{"compound": "Ga2Cu2Se3S(11-1) surface", "space_group": "No. 5", "system": "Cu-terminated, with GaSe2 beneath, from the bulk band edges", "method": "HSE", "electron affinity χ [eV]": 4.13}
{"compound": "ZnPd3Zr8(101) surface", "space_group": "No. 123", "system": "Zr-terminated, with Pd, Zr, Zr, Pd, Zr, Zr and Zn beneath", "method": "r²SCAN", "WF [eV]": 3.64}
{"compound": "GaAl2Sb3", "space_group": "Cc", "system": "Sb on Al's site, site 4a at 0.0 0.42 1.0", "method": "r2SCAN+rVV10 with HSE06 band edges", "no-phonon line energy for hole trapping by the defect in charge state 0 [eV]": 0.83, "Franck-Condon shift d_FC for capture of a hole by a center of charge 0 [eV]": 0.09, "peak photon energy emitted if hole capture by the 0 charge state is radiative [eV]": 0.74, "PL band width W(300 K) for hole capture by the 0 state [eV]": 0.16}
{"compound": "diamond cubic Si", "space_group": "Fd-3m", "system": "(111) surface, ending in Si over Si", "method": "r²SCAN", "surface relaxation Δz of the outer Si atoms (relative to the slab center, outward positive) [Å]": -0.15}